Computed values

Formula & Space group & System & Theory & Remark & Result \\
\hline
Sc$_2$SbS & R3m, no. 160 & (11$\bar{2}$0) surface, film thickness 7.4 Å & mBEEF & - & mean density of states in a window of roughly ±0.2 eV centred on E$_F$ 0.326 states/eV per atom \\
Sc$_3$CoAl$_3$Sn$_2$ & P$\bar{6}$2m, no. 189 & - & r2SCAN+rVV10 & - & mean density of states in a window of roughly ±0.2 eV centred on E$_F$ 0.333 states/eV per atom \\
Fe$_2$Co$_2$PtNi & P$\bar{3}$m1, no. 164 & - & HSE06 & - & mean density of states in a window of roughly ±0.2 eV centred on E$_F$ 0.220 states/eV per atom; spin polarization near E$_F$ -13.86 %; largest local spin magnetic moment μ$_{spin}$ 3.320 μB \\
Co$_2$NiSi$_3$ & - & (11$\bar{2}$0) thin film, t$_{film}$ ≈ 8 Å, surface ∥ parent {110}_cubic, outermost Co → Pd & HSE06 & - & mean density of states in a window of roughly ±0.2 eV centred on E$_F$ 0.220 states/eV per atom \\
Sc$_5$PdGa$_4$ & P4/mmm, no. 123 & - & r2SCAN & - & mean density of states in a window of roughly ±0.2 eV centred on E$_F$ 0.389 states/eV per atom \\
MgAg$_2$Cu & - & (110) thin film, thickness ~11 Å, Cd replacing the outermost Ag atoms & LDA & - & mean density of states in a window of roughly ±0.2 eV centred on E$_F$ 0.357 states/eV per atom \\
YbHg2 & - & (11-20) film, about 10 Å thick, with Ag for the outermost Hg & r2SCAN & doubtful & mean density of states in a window of roughly ±0.2 eV centred on E$_F$ 0.443 states/eV per atom \\
MgRhPdZn & F$\bar{4}$3m, no. 216 & (110) surface, film thickness 4.3 Å & MVS & - & mean density of states in a window of roughly ±0.2 eV centred on E$_F$ 0.426 states/eV per atom \\
Sc$_3$Ru$_3$BP$_2$ & P$\bar{6}$2m, no. 189 & (10$\bar{1}$0) surface, film thickness 5.6 Å & r2SCAN & - & mean density of states in a window of roughly ±0.2 eV centred on E$_F$ 0.599 states/eV per atom \\
RhSn$_4$ & P4/nbm, no. 125 & (100) surface, film thickness 12.6 Å & PBEsol & - & mean density of states in a window of roughly ±0.2 eV centred on E$_F$ 0.535 states/eV per atom \\
V$_2$CoNi$_2$Si$_4$ & P3m1, no. 156 & (11$\bar{2}$0) surface, film thickness 7.5 Å & r2SCAN+rVV10 & - & mean density of states in a window of roughly ±0.2 eV centred on E$_F$ 0.459 states/eV per atom; spin polarization near E$_F$ 53.81 %; largest local spin magnetic moment μ$_{spin}$ 2.547 μB \\
L12 Au$_3$Cu & - & (311) surface, film thickness 3.6 Å & r2SCAN & doubtful & mean density of states in a window of roughly ±0.2 eV centred on E$_F$ 0.266 states/eV per atom \\
TiPt$_2$ & - & (010) thin film, thickness ~8 Å, Pd replacing the outermost Pt atoms & PBEsol & doubtful & mean density of states in a window of roughly ±0.2 eV centred on E$_F$ 0.969 states/eV per atom \\
MgYbGa$_4$ & P$\bar{6}$m2, no. 187 & (11$\bar{2}$0) surface, film thickness 6.5 Å & r2SCAN & - & mean density of states in a window of roughly ±0.2 eV centred on E$_F$ 0.789 states/eV per atom \\
TiNbMoCo & Imm2 & - & r2SCAN & - & mean density of states in a window of roughly ±0.2 eV centred on E$_F$ 1.063 states/eV per atom; avg. Fermi velocity v$_F$ 2.995 10⁵ m/s \\
ZrGaSe & P4/nmm, no. 129 & - & r2SCAN & - & mean density of states in a window of roughly ±0.2 eV centred on E$_F$ 0.475 states/eV per atom \\